DFT results

According to DFT (r2SCAN), MnSc$_{3}$N$_{4}$ (Pm$\bar{3}$m) has a highest magnetic moment on any atom of 3.60 μ_B, a magnetization of 0.53 T, a Fermi-level spin polarization magnitude of 60 % and an energy by which FM order is favored over the best competing order of 35 meV per magnetic atom.

According to r2SCAN+rVV10 with HSE06 band edges, R-3m BaSiF6(11-20) on Fm-3m Cs2SnCl6(111) has a valence band offset (BaSiF$_{6}$ relative to Cs$_{2}$SnCl$_{6}$) of -2.10 eV and a conduction band offset (BaSiF$_{6}$ relative to Cs$_{2}$SnCl$_{6}$) of 4.29 eV.

At the r2SCAN+rVV10 level, Fm-3m NaCl(100) on Pnma Sb2S3(100) shows an interfacial work of separation of 0.222 J/m², a minimum atom–atom distance between film and substrate of 2.88 Å and an interface dipole potential of -0.124 eV.

At the DFT (r2SCAN) level, Na$_{5}$Mg$_{6}$Zn$_{4}$Al$_{5}$S$_{20}$ (Pc) shows an elastic shear modulus of 20 GPa and an elastic modulus of 53 GPa.

At the a dielectric-dependent hybrid with spin–orbit coupling level, the SrGeO$_{3}$–AgTaO$_{3}$ heterointerface on a (001) SrTiO$_{3}$ substrate shows a valence band offset (SrGeO$_{3}$ relative to AgTaO$_{3}$) of -0.414 eV, a computed band gap of SrGeO$_{3}$ of 2.21 eV and a computed band gap of AgTaO$_{3}$ of 3.28 eV.

At the r2SCAN+rVV10 with HSE06 band edges level, the PbS(100) (Fm$\bar{3}$m)/Ba$_{2}$SnO$_{4}$(001) (I4/mmm) heterojunction, fit 2 shows a valence band offset (PbS relative to Ba$_{2}$SnO$_{4}$) of 2.13 eV and a conduction band offset (PbS relative to Ba$_{2}$SnO$_{4}$) of -1.85 eV.

According to HSE06 with spin–orbit coupling, the In$_{x}$Ga$_{1-x}$P (x = 0.5)–In$_{x}$Al$_{1-x}$P (x = 0.5) heterointerface on a (001) GaAs substrate has a conduction band offset (In$_{0.5}$Al$_{0.5}$P relative to In$_{0.5}$Ga$_{0.5}$P) of -0.0130 eV, a valence band offset (In$_{0.5}$Ga$_{0.5}$P relative to In$_{0.5}$Al$_{0.5}$P) of 0.272 eV, a computed band gap of In$_{0.5}$Ga$_{0.5}$P of 1.94 eV and a computed band gap of In$_{0.5}$Al$_{0.5}$P of 2.20 eV.

At the r2SCAN+rVV10 level, W-ended tungsten carbide-structured WC(0001) with a Ru(0001) overlayer shows an interfacial work of separation of 5.85 J/m², an interfacial work of adhesion (bounded above by 2γ of the metal) of 5.85 J/m², a wetting angle of 36.4 ° and an interfacial spacing d of 2.26 Å.

According to r2SCAN+rVV10, a film of PdCoO$_{2}$(0001) (R$\bar{3}$m) on ZrTe(10$\bar{1}$1) (P$\bar{6}$m2) has a minimum atom–atom distance between film and substrate of 1.94 Å.

According to DFT (r2SCAN), TaNbCH (P3m1) has a ρ$_{calc}$ of 10.81 g/cc, an energy relative to competing phases of -7 meV atom⁻¹, an E$_{coh}$ of 6.65 eV atom⁻¹ and a N(E$_{F}$) of 0.26 per eV per atom.

At the r2SCAN+rVV10 level, N-ended ε-Fe2N-structured Ta$_{2}$N(11$\bar{2}$1) with a Ta(110) overlayer shows an interfacial work of separation of 4.23 J/m², an interfacial work of adhesion (bounded above by 2γ of the metal) of 4.23 J/m², a wetting angle of 61.3 ° and an interfacial spacing d of 1.29 Å.

According to r2SCAN+rVV10 with HSE06 band edges, Na$_{2}$Te(110) (Fm$\bar{3}$m) with a TiSi$_{2}$(021) (Cmcm) overlayer, fit 2 (remark: this method failed a lab check: a barrier's change between two metals on one substrate) has an electron injection barrier of 0.816 eV and a hole injection barrier of 1.90 eV.

According to r2SCAN+rVV10 with HSE06 band edges, the CaTiO$_{3}$(010) (Pnma)/SrMoO$_{4}$(001) (I4$_{1}$/a) heterojunction has a valence band offset (CaTiO$_{3}$ relative to SrMoO$_{4}$) of 1.46 eV and a conduction band offset (CaTiO$_{3}$ relative to SrMoO$_{4}$) of 0.207 eV.

At the r2SCAN+rVV10 level, a film of Au(100) (Fm$\bar{3}$m) on NiO(100) (Fm$\bar{3}$m) (remark: this method failed a lab check: work of separation) shows an interfacial work of separation of 1.28 J/m².

At the DFT (r2SCAN) level, HfFeSb (F$\bar{4}$3m) shows an elastic shear modulus of 75 GPa and an elastic modulus of 187 GPa.

According to r2SCAN+rVV10 with HSE06 band edges, the PbSe(100) (Fm$\bar{3}$m)/As$_{2}$Te$_{3}$(201) (C2/m) heterojunction, fit 2 has a valence band offset (PbSe relative to As$_{2}$Te$_{3}$) of 0.429 eV and a conduction band offset (PbSe relative to As$_{2}$Te$_{3}$) of 0.0749 eV.

According to r2SCAN+rVV10 with HSE06 band edges, C(100) (Fd$\bar{3}$m) with a Th(100) (Fm$\bar{3}$m) overlayer (remark: this method failed a lab check: a barrier's change between two metals on one substrate) has an electron injection barrier of 4.14 eV and a hole injection barrier of 1.17 eV.

At the HSE06 with r2SCAN's spin-orbit shift level, a PtSTe/HfS$_{2}$ van der Waals heterostructure (remark: unreliable, as it has next to no gap) shows a computed band gap of HfS$_{2}$ of 2.01 eV and a computed band gap of PtSTe of 1.23 eV.

According to r2SCAN+rVV10, PbI2 on Sb2Te3 has an E$_{bind}$ of 10.7 meV Å⁻², a vdW gap width of 3.73 Å and an interface dipole energy of -0.0599 eV.

According to r2SCAN+rVV10, Pnma Sb2Se3(100) on Fm-3m MgSe(100) has an interfacial work of separation of 0.357 J/m², a minimum atom–atom distance between film and substrate of 2.73 Å and an interface dipole potential of -0.00573 eV.

According to DFT (r2SCAN), TiNi$_{4}$IrAl$_{2}$ (I4/mmm) has a ρ$_{calc}$ of 9.11 g/cc, an energy relative to competing phases of 61 meV atom⁻¹, an E$_{coh}$ of 5.31 eV atom⁻¹ and a N(E$_{F}$) of 0.39 per eV per atom.

According to r2SCAN+rVV10 with HSE06 band edges, the K$_{2}$Se(111) (Fm$\bar{3}$m)/Ba$_{3}$P$_{2}$O$_{8}$(0001) (R$\bar{3}$m) heterojunction has a valence band offset (K$_{2}$Se relative to Ba$_{3}$P$_{2}$O$_{8}$) of 2.18 eV and a conduction band offset (K$_{2}$Se relative to Ba$_{3}$P$_{2}$O$_{8}$) of -1.91 eV.

According to r2SCAN+rVV10 with HSE06 band edges, the SrF$_{2}$(111) (Fm$\bar{3}$m)/HfO$_{2}$(001) (P4$_{2}$/nmc) heterojunction, fit 3 has a valence band offset (SrF$_{2}$ relative to HfO$_{2}$) of -2.35 eV and a conduction band offset (SrF$_{2}$ relative to HfO$_{2}$) of 0.416 eV.

At the r2SCAN+rVV10 with HSE06 band edges level, I41/a CaZnF4(112) on P61 In2Se3(10-10) shows a valence band offset (CaZnF$_{4}$ relative to In$_{2}$Se$_{3}$) of -4.09 eV and a conduction band offset (CaZnF$_{4}$ relative to In$_{2}$Se$_{3}$) of 1.87 eV.